Simulation summary

triclinic Ca₂Fe₃RuSi₄ (No. 1) by r²SCAN -> K0 104 GPa
MnFeIn2O6 (P-6m2) by r²SCAN+U -> volume per atom 11.7 Å³/atom
Ac2FeAlO6 (P4/nbm) by r²SCAN+U -> volume per atom 12.1 Å³/atom
orthorhombic Cd₂InSbTe₂ (No. 44) by r²SCAN -> magnetic moment 0.00 μB/atom